Calculated properties

Formula, Symmetry, Case, Theory, Remark, Result
ZrRh2, P63/mmc, on the lattice of NbRh2, r²SCAN, -, D(E) averaged from about 0.2 eV below to about 0.2 eV above EF 0.470 states/eV per atom; free-carrier plasma energy averaged over all directions 3.693 eV; intraband plasma frequency ωp (E ∥ ab) 3.207 eV; intraband plasma frequency ωp (E ∥ c) 4.511 eV; direction-averaged ρλ 16.32 10⁻¹⁶ Ω m²; ab-plane ρ × λ 24.31 10⁻¹⁶ Ω m²
magnesium palladium platinum hydride Mg2PdPtH8, C2/m, -, PBEsol, -, D(E) averaged from about 0.4 eV below to about 0.4 eV above EF 0.047 states/eV per atom
Rb4Br3I, Cmmm, -, HSE06, doubtful, hole eff. mass (directional harmonic avg.) 1.885 m₀
Rb2AcBiS4, P2/m, -, PBEsol, -, transverse sound velocity vt of the polycrystalline aggregate 2.061 km s⁻¹; Debye temperature from elastic constants 219.8 K